Simulation summary

PBEsol predicts that IrPtGeSi (Pmn21) has a density of states within about 0.2 eV of the Fermi level of 0.141 states/eV per atom. PBE predicts that Cd2SnMgO4 (P4mm) has a volume of 15.3 Å³ per atom.